Calculated properties

strontium niobium titanium oxide Sr2NbTiO6 (P4/mmm), +0.8% uniaxial strain along [001] by PBE -> average lateral strain -0.165 %
ideal beta-cristobalite germanium dioxide (Fd-3m) by MACE-MPA-0 (machine-learned potential) -> formation energy -1.69 eV/atom; vs expt.: GeO2 (phase not stated): formation enthalpy -580 kJ/mol (298 K)